{"compound": "Th5CdAs4", "space_group": "R3m", "method": "r²SCAN+rVV10", "cell volume per atom [Å3/atom]": 28.0}